Simulation summary

Within GAM, a neutral W monovacancy (V_W) in tetragonal Ta₂WCo₉ (#123) (48-atom supercell, elemental reference states) (remark: doubtful: it includes the strain energy of another functional's geometry) is found to have a ΔE_f of 4.0 eV. Within HSE, a neutral Nb monovacancy (V_Nb) (site 4 of 5) in monoclinic Nb₁₀Mo (#12) (33-atom cell, Nb-rich growth conditions) (remark: doubtful: it includes the strain energy of another functional's geometry) is found to have a ΔE_f of 3.5 eV.